compound & symmetry & case & functional & remark & result \\
\hline
gaseous GeH2(OH2) & - & name: aquadihydridogermanium & ωB97X-D3(BJ) & - & zero point energy (ZPE) 1.039 eV; lowest harmonic vibrational frequency 115 cm^-1; maximum harmonic wavenumber ν̃_max 3922 cm^-1 \\
amorphous InGaZnO$_{4}$ with 6.9 OH groups per square nanometer & - & reaction O-H* + O-Hf(NEtMe)3* → (O)2Hf(NEtMe)2* + HNEtMe (later ligand exchange; following O-H* + Hf(NEtMe)4 → O-Hf(NEtMe)3* + HNEtMe; the grafted Hf is bonded to two O of the surface), 1.16 nm² surface cell & r²SCAN+rVV10 & one patch of a glass that a learned potential made & transition-state interatomic distance of the H–N bond made in the reaction 1.35 Å; transition-state interatomic distance of the Hf–O bond made in the reaction 2.18 Å; d(O–H) at the TS (bond cleaved) 1.18 Å; d(Ga–N) at the TS (bond cleaved) 1.94 Å; d(Hf–N) at the TS (bond cleaved) 4.58 Å; lower-bound estimate of the transition structure's imaginary frequency 706 cm^-1 \\
amorphous In-Zn mixed oxide with a molar In-to-Zn ratio of 1:3 & - & O atom (neighbours Zn at 1.97 Å (which has 4 O), Zn at 2.05 Å (4 O), In at 2.15 Å (4 O), In at 2.21 Å (6 O); 3.51 Å from the defect) at an O vacancy (charge +1; the missing O was bonded to 1 In and 3 Zn; nearest metals In at 1.9 Å, Zn at 2.0 Å, Zn at 2.1 Å, Zn at 2.3 Å and Zn at 3.4 Å) & r2SCAN meta-GGA & a learned potential made the glass; it may ionize in a larger cell; this form is never the stable one in HSE06 & s-projected atomic spin population (PAW sphere) 0.003 electrons; p spin population ρ$_{p}$ inside the atom's PAW sphere 0.032 electrons \\
(100) AlCu surface & C2/m, no. 12 & outer planes as cut: Al/Cu/Cu/Al at depths of 0.0/0.9/1.0/1.9 Å, axes: 12.1 × 4.1 × 6.9 Å & rev-vdW-DF2 & not checked against measurements & surface energy 1.71 J/m² \\